First-principles data

crystal; system; method; remark; result
a bilayer of BiTeCl (Te-Bi-Cl from the bottom) midway between AbC AcB and AbC BaC stacking; sites lettered from the bottom, anions in capitals; LDA; not checked against measurements; "energy relative to AbC AcB stacking 16.07 meV per unit cell; interlayer spacing between the facing atomic planes 3.003 Å; electrostatic potential step (vacuum above minus below) -1692.4 mV"
180°-twisted CaI₂ bilayer with AbC CbA stacking; stacking written from the bottom layer up, anion sites capitalized; rev-vdW-DF2; "not checked against measurements; sensitive to the choice of valence shells"; "energy relative to AbC AcB stacking 72.03 meV per unit cell; interlayer spacing between the facing atomic planes 4.163 Å"